Computed values

## Ca2TiSnO6 in P4mm
SCAN results
remark: doubtful
CBM effective mass: 0.73 m₀

## NaGeI₃ in R3m
PBEsol results
CBM effective mass: 0.17 m₀

## Mo₄S₃Se₅ in Pm, +1% axial strain in the [100] direction
GFN1-xTB (tight binding) results
remark: doubtful: it relaxed to a cell whose proportions differ from the given one's by over 8%
CBM effective mass: 0.88 m₀

## AlB₄N₅ in R3m, under biaxial strain of +1% in the (101̄0) plane
PBEsol results
CBM effective mass: 0.50 m₀

## β-Si₃N₄, under biaxial strain of +1% in the (101̄0) plane
PBE results
CBM effective mass: 0.50 m₀
measured: Si3N4 (amorphous): electron mass = 0.5 m_e (film, approximate value)

## BaSnZrTiO6 in F-43m
PBE+U results
CBM effective mass: 0.68 m₀

## LaYGa2O6 in R32, at 15 GPa
LDA results
CBM effective mass: 0.56 m₀

## Cd3HgS4 in P3m1, +2% uniaxial strain along [11-20], other dimensions held
r2SCAN results
CBM effective mass: 0.11 m₀

## GaBS₂ in P6̄m2
rev-vdW-DF2 results
CBM effective mass: 0.51 m₀

## Zn₇MgO₈ in Pm
PBE results
CBM effective mass: 0.17 m₀

## TaSbO₅ in Amm2
SCAN results
CBM effective mass: 0.47 m₀

## AlYN₂ in I4₁/amd
PBEsol results
CBM effective mass: 0.33 m₀